Calculated properties

crystal, space group, system, theory, computed electronic band gap [eV]
Pt₄RhV₃, Amm2, at 4 GPa, DFT (r2SCAN), 0.0